Calculated properties

| Compound | System | Method | Remark | Result |
|---|---|---|---|---|
| thermal ALD of TiSi on TiSi(210) with Si termination (lattice axes b < c < a), Ti(N(CH3)2)4 then SiHCl3 then H2 | doses: 10 Pa for 2 s then 100 Pa for 10 s then 100 Pa for 10 s, with 5 s purges | a mean-field microkinetic model on rev-vdW-DF2 (worse than guessing on published processes) | this model missed its lab check; growth from the precursor alone may be false; the model has no sink for the precursor's carbon, so any that stays limits growth; some by-products' volatility is assumed; whether it grows is reversed if a metal atom can join or leave the film with one halogen; saturation is unsure, as dense layers rebuild the surface; self-limited growth; the amount may depend on the film's assumed reach; the deposit may be partly another silicide or the metal | net Si GPC at 300 °C 2.8 atoms/nm²; net Ti GPC at 300 °C 3.5 atoms/nm²; net Si GPC at 400 °C 0.14 atoms/nm²; net Ti GPC at 400 °C 0.17 atoms/nm² |
| TiCl4→SiCl4→H2 thermal ALD of TiSi2 on Si/Ti-terminated C54 TiSi2(131) (a < b < c) | doses: 10 Pa for 2 s then 100 Pa for 10 s then 100 Pa for 10 s, with 5 s purges | a mean-field microkinetic model on rev-vdW-DF2 (worse than guessing on published processes) | this model missed its lab check; some by-products' volatility is assumed; no growth of TiSi2; that may be false, as this functional puts deposition too far uphill | net Si GPC at 100 °C 0.00 atoms/nm²; net Ti GPC at 100 °C 0.00 atoms/nm²; net Si GPC at 200 °C 0.015 atoms/nm²; net Ti GPC at 200 °C 0.00 atoms/nm²; net Si GPC at 300 °C 0.00 atoms/nm²; net Ti GPC at 300 °C 0.00 atoms/nm² |
| thermal ALD of Ti5Si3 on Si/Ti-terminated Ti5Si3(0001) from TiCpCl3, then SiCl4, then H2 | doses: 10 Pa for 2 s then 100 Pa for 10 s then 100 Pa for 10 s, with 5 s purges | a mean-field microkinetic model on r2SCAN+rVV10//rev-vdW-DF2 (worse than guessing on published processes) | this model missed its lab check; the model has no sink for the precursor's carbon, so any that stays limits growth; some by-products' volatility is assumed; no growth of Ti5Si3; that may be false, as this functional puts deposition too far uphill | net Si GPC at 200 °C 0.00 atoms/nm²; net Ti GPC at 200 °C -0.035 atoms/nm² |